compound; symmetry; case; measured; theory; remark; result
tetragonal SnCdLi2S4; I-42m, no. 121; -; -; PBEsol+D3; without LO-TO splitting; highest zone-center phonon frequency 441 cm-1
InGaAl2O6; Cm; +1.5% shear strain between [001] and [010]; -; PBEsol; -; "mean distance to the nearest neighbour 1.860 Å; shortest distance from Al to its first shell of neighbours 1.783 Å; longest distance from Al to its first shell of neighbours 2.112 Å"
tetragonal ditungsten nitride; I4_1/amd, no. 141; -; W2N (cubic, Fm-3m): density = 17.7 g/cm³; PBEsol; -; "density 17.69 g/cm³; mean distance to the nearest neighbour 2.101 Å; lattice constant a 4.257 Å; lattice constant c 7.908 Å; mean distance from the W site to its 3 nearest neighbours 2.122 Å"
triclinic ordered Zr0.5Hf0.25Ti0.25O2; P1, no. 1; (100) biaxial strain, ε_∥ = +1%, ε_⊥ = 0; -; SevenNet-l3i5 (machine-learned potential); -; "energy relative to the unstrained cell 2.923 meV/atom; mean in-plane stress, positive in tension 3.848 GPa"